With r²SCAN+rVV10 with HSE06 band edges, we obtain for a Hg vacancy defect (v_Hg) in HgCd2Te3 (space group Cmc2_1, no. 36) an unpaired-electron count n_unp at a net charge of 0 of 0.00, an unpaired-electron count n_unp at a net charge of -1 of 1 and an unpaired-electron count n_unp at a net charge of -2 of 0.00.

Calculations on interstitial Zr (Zr_i) in β-ZrNBr with r²SCAN+rVV10 with HSE06 band edges (remark: further charges may be stable) yield an unpaired-electron count n_unp at a net charge of +4 of 0.00, an unpaired-electron count n_unp at a net charge of +3 of 1 and an unpaired-electron count n_unp at a net charge of +2 of 2.

Calculations on a Sr vacancy defect (v_Sr) in SrMgNiH4 (space group P2_13, no. 198) with r²SCAN with HSE06 band edges yield an unpaired-electron count n_unp at a net charge of 0 of 2, an unpaired-electron count n_unp at a net charge of -1 of 1 and an unpaired-electron count n_unp at a net charge of -2 of 0.00.

With r²SCAN with HSE06 band edges, we obtain for a Ru interstitial (Ru_i) in C-type Sc2O3 (remark: further charges may be stable) an unpaired-electron count n_unp at a net charge of +4 of 2, an unpaired-electron count n_unp at a net charge of +3 of 1, an unpaired-electron count n_unp at a net charge of +2 of 0.00, an unpaired-electron count n_unp at a net charge of +1 of 1 and an unpaired-electron count n_unp at a net charge of 0 of 0.00.

Calculations on O vacancy in Ca2Ti3O8 (space group C2/m) (site 4i at 0.4 0 0.55) with r²SCAN with HSE06 band edges (remark: further charges may be stable) yield an unpaired-electron count n_unp at a net charge of +2 of 0.00 and an unpaired-electron count n_unp at a net charge of +1 of 1.

With r²SCAN with HSE06 band edges, we obtain for an As interstitial (As_i) in zircon-type HfSiO4 (remark: further charges may be stable) an unpaired-electron count n_unp at a net charge of +5 of 0.00, an unpaired-electron count n_unp at a net charge of +3 of 0.00, an unpaired-electron count n_unp at a net charge of +1 of 0.00, an unpaired-electron count n_unp at a net charge of 0 of 1, an unpaired-electron count n_unp at a net charge of -1 of 0.00 and an unpaired-electron count n_unp at a net charge of -3 of 0.00.

Calculations on N at the O position (N_O) in C8H6Cl2O4 (space group Pnma, no. 62) (site 8d at 0.1 0.1 0.12) with r²SCAN+rVV10 with HSE06 band edges yield an unpaired-electron count n_unp at a net charge of 0 of 1 and an unpaired-electron count n_unp at a net charge of -1 of 0.00.

Calculations on a Ca vacancy defect (v_Ca) in ordered Sr0.25Ca0.75HfO3 (space group Pm, no. 6) (site 1b at 0.5 0.5 0.41) with r²SCAN with HSE06 band edges yield an unpaired-electron count n_unp at a net charge of +4 of 0.00, an unpaired-electron count n_unp at a net charge of +2 of 0.00, an unpaired-electron count n_unp at a net charge of -1 of 1 and an unpaired-electron count n_unp at a net charge of -2 of 0.00.

Calculations on a S vacancy defect (v_S) in Ca3SeS2 (space group P-3m1, no. 164) with r²SCAN with HSE06 band edges (remark: further charges may be stable) yield an unpaired-electron count n_unp at a net charge of +2 of 0.00, an unpaired-electron count n_unp at a net charge of +1 of 1 and an unpaired-electron count n_unp at a net charge of 0 of 0.00.

Calculations on P on Si's site in TiSi2O6 (space group C2/c) with r²SCAN with HSE06 band edges yield an unpaired-electron count n_unp at a net charge of +1 of 0.00 and an unpaired-electron count n_unp at a net charge of 0 of 1.

With r²SCAN with HSE06 band edges, we obtain for a Ti vacancy defect (v_Ti) in ordered TiRhSb0.5As0.5 (space group Pm, no. 6) (site 1b at 0.63 0.5 0.88) (remark: further charges may be stable) an unpaired-electron count n_unp at a net charge of +2 of 0.00, an unpaired-electron count n_unp at a net charge of +1 of 1, an unpaired-electron count n_unp at a net charge of -3 of 1 and an unpaired-electron count n_unp at a net charge of -4 of 0.00.

Calculations on interstitial Se (Se_i) in Mg2In2Se5 (space group P-3m1, no. 164) with r²SCAN+rVV10 with HSE06 band edges yield an unpaired-electron count n_unp at a net charge of +2 of 0.00, an unpaired-electron count n_unp at a net charge of +1 of 1 and an unpaired-electron count n_unp at a net charge of 0 of 0.00.